Task: estimate the r2SCAN + spin-orbit coupling result for Ta4Pt5Sn5 [#82].
Answer: valence-band spin splitting Δ_v 21 meV, linear spin-splitting coefficient for holes 0.19 eV Å, conduction-band spin splitting 43 meV and spin-splitting strength α in the conduction band 0.41 eV Å

Q: What does r2SCAN + spin-orbit coupling give for Ba2SnP2 [#14]?
A: The valence-band spin splitting Δ_v is 0.00 meV, the linear spin-splitting coefficient for holes is 0.00 eV Å, the conduction-band spin splitting is 0.00 meV and the spin-splitting strength α in the conduction band is 0.00 eV Å.

Task: estimate the r2SCAN + spin-orbit coupling result for C5H6ClN3O [#14].
Answer: valence-band spin splitting Δ_v 0.00 meV, linear spin-splitting coefficient for holes 0.00 eV Å, conduction-band spin splitting 0.00 meV and spin-splitting strength α in the conduction band 0.00 eV Å

Task: estimate the r2SCAN + spin-orbit coupling result for CaCu2(P2O7)2 [#2].
Answer: valence-band spin splitting Δ_v 0.00 meV, linear spin-splitting coefficient for holes 0.00 eV Å, conduction-band spin splitting 0.00 meV and spin-splitting strength α in the conduction band 0.00 eV Å